Calculated properties

HSE06+D3 gives bismuth diselenide (BiSe2) (C2/m) (ε_[010] = -2.4%, uniaxial) a computed smallest direct gap of 1.302 eV, a strain energy E_s of 3.160 meV atom⁻¹ and a longitudinal stress in uniaxial tension (+) or compression (−) of -1.503 GPa.